Calculated properties

* VNb3C2N2 (space group R3m, No. 160): r²SCAN computed bandgap energy 0.00 eV
* PbSn2Si5 (space group Cmm2, No. 35), +2% biaxial strain in the (001) plane: GGA-PBEsol computed bandgap energy 0.00 eV